DFT results

[HSE06] YLuV2O8 [I-4]: calculated band-gap energy = 4.43 eV
[CAM-B3LYP] Ga₃Al₂BAs₆ [P3m1, no. 156], +0.8% (0001) biaxial strain: calculated band-gap energy = 3.25 eV
[HSE06] ScGaAl2N4 [Cmmm], +2% biaxial strain in the (100) plane, other dimensions held: calculated band-gap energy = 3.49 eV
[LDA] chalcopyrite ZnGeSb₂, -3% (001) biaxial strain (remark: doubtful: the gap is so narrow that the bands may be crossed or inverted): calculated band-gap energy = 0.04 eV